At the HSEsol level, the (10-10) facet of GaAl2As3 in P6_3mc (film thickness 6.9 Å) shows a calculated direct gap E_g,dir of 2.055 eV.
According to HISS, the (110) surface of MgAl2GeO6 in C2/c (12.5 Å film) has a calculated direct gap E_g,dir of 4.547 eV.
According to SCAN+rVV10, the (100) surface of CsTaSBr4 in C2 (16.9 Å film) has a calculated direct gap E_g,dir of 2.456 eV.
At the HSE06+D3 level, a 2D form of MoSSe in Pmma (1-layer) shows a calculated direct gap E_g,dir of 2.127 eV.
Experimentally, bulk Bi2Se3 (tetradymite, R-3m) has a band gap of 0.27 eV (298 K). At the GLLB-SC level, the (0001) facet of Bi2Se3 (bismuth triselenide) in R-3c (film thickness 9.7 Å) shows a calculated direct gap E_g,dir of 1.800 eV.
At the HSE06 level, the (11-20) facet of Rb4KH5 in R-3m (film thickness 6.2 Å) shows a calculated direct gap E_g,dir of 3.118 eV.
According to HSE06, the (100) facet of RbNaS in P4/nmm (film thickness 9.3 Å) has a calculated direct gap E_g,dir of 2.786 eV.
According to HISS+SOC, the (11-20) facet of LiLuSTe in P3m1 (film thickness 6.1 Å) has a calculated direct gap E_g,dir of 2.856 eV.